Computed values

Y2RhNi (P4/mmm)
functional: GGA-PBEsol
bulk modulus B_0: 105 GPa

AgAuSr2 (P4/mmm)
functional: HSE
bulk modulus B_0: 30 GPa

HgTl (Pm-3m)
functional: GGA-PBEsol
bulk modulus B_0: 37 GPa

W2MoTa (P2/m)
functional: SevenNet-0 (machine-learned potential)
bulk modulus B_0: 262 GPa

ordered Mg2NBr0.5I0.5 (R-3m)
functional: GGA-PBEsol
bulk modulus B_0: 76 GPa

Hf4In2CO (P-3m1)
functional: GGA-PBEsol
bulk modulus B_0: 142 GPa

Y2ZnIn (P4/mmm)
functional: GGA-PBEsol
bulk modulus B_0: 67 GPa

TiGe2O6 (P-31m)
functional: SevenNet-l3i5 (machine-learned potential)
bulk modulus B_0: 213 GPa

Al2GaAs3 (Immm)
functional: GFN1-xTB (tight binding)
bulk modulus B_0: 81 GPa

PSe2S3F (P1)
functional: rVV10
bulk modulus B_0: 16 GPa

TaZrBa2O6 (Fm-3m)
functional: GGA-PBEsol
bulk modulus B_0: 178 GPa

K2Li2TiTe4 (C222)
functional: GGA-PBEsol
bulk modulus B_0: 15 GPa

LuGe2NbO8 (I-4)
functional: CAM-B3LYP
bulk modulus B_0: 224 GPa

PdNb6Ta (I4/mmm)
functional: HSE
bulk modulus B_0: 191 GPa

ordered Sn0.5Si0.5PbO4 (Cmmm)
functional: GGA-PBEsol
bulk modulus B_0: 176 GPa

PtNbS2Se2 (P-3m1)
functional: BEEF-vdW
remark: doubtful: it relaxed to a cell whose proportions differ from the given one's by over 8%
bulk modulus B_0: 23 GPa

Cu2In3 (P-3m1)
functional: PET-OMat-S (machine-learned potential)
bulk modulus B_0: 59 GPa

ZnCuRhHf (I-4m2)
functional: GGA-PBEsol
bulk modulus B_0: 170 GPa

InNi2Zr (P63/mmc)
functional: GGA-PBEsol
bulk modulus B_0: 153 GPa

RuNb2TiN4 (P-3m1)
functional: SevenNet-0 (machine-learned potential)
bulk modulus B_0: 266 GPa

Ga3Ir3TiHf2Mg3 (Imm2)
functional: GGA-PBEsol
bulk modulus B_0: 157 GPa

barium aluminum tantalate (Fm-3m)
functional: r²SCAN
bulk modulus B_0: 179 GPa

BiMg2Li3O6 (C2/m)
functional: GGA-PBEsol
bulk modulus B_0: 98 GPa

NiBaSi2 (R3m)
functional: SevenNet-0 (machine-learned potential)
bulk modulus B_0: 68 GPa

NaAgPtCl6 (P312)
functional: GGA-PBEsol
bulk modulus B_0: 19 GPa

ThCdK2Te2S2 (P2/m)
functional: GGA-PBEsol
bulk modulus B_0: 30 GPa

ZnB2SiO6 (R-3)
functional: GGA-PBEsol
bulk modulus B_0: 190 GPa

B3P2N (P3m1)
functional: HSE
bulk modulus B_0: 206 GPa

IrSrNaH6 (F-43m)
functional: GGA-PBEsol
bulk modulus B_0: 41 GPa

IrNb5 (Cmmm)
functional: GGA-PBEsol
bulk modulus B_0: 215 GPa

BiTeF (P63mc)
functional: SevenNet-l3i5+D3(BJ) (machine-learned potential)
bulk modulus B_0: 37 GPa

PdW8 (I4/mmm)
functional: GGA-PBEsol
bulk modulus B_0: 301 GPa